Computed values

RhCl(PF3)2 adsorbed on Rh(211) by rev-vdW-DF2 (remark: a bond is so stretched that an adsorbate may be little more than its pieces; some starts fell apart, so it may be short-lived) => shortest bond between an Rh atom of the adsorbate and an Rh atom of the surface 2.67 angstrom, shortest Cl-Rh distance (adsorbate Cl, surface Rh) 2.47 angstrom, shortest P-Rh distance (adsorbate P, surface Rh) 2.43 angstrom, longest rhodium-phosphorus bond length in the adsorbate 2.27 angstrom, longest fluorine-phosphorus bond length in the adsorbate 1.61 angstrom